Calculated properties

Task: estimate the rev-vdW-DF2 result for BCl$_{3}$ on Mo(110).
Answer: minimum adsorbate–surface Cl–Mo distance 2.54 Å, minimum adsorbate–surface B–Mo distance 2.36 Å and longest Cl–B bond in the adsorbed species 1.90 Å